ordered K0.5Na0.5Li2AgI4 in No. 8; DFT (PBEsol); orientationally averaged effective hole mass (harmonic average): 1.670 mₑ; modulus of rigidity (Hill average): 2.38 GPa; Hill-averaged Young's modulus: 6.80 GPa; frequency of the highest optical mode at Γ in the computed cell: 320.7 cm⁻¹; formation energy referenced to the Aem2 phases of NaLi2AgI4 and KLi2AgI4: 2.888 meV/atom; ν_H: 0.427
Mn2Hg5, (100) film, about 10 Å thick, with Au for the outermost Hg; DFT (r2SCAN); total magnetic moment per atom: 1.18 μ_B/atom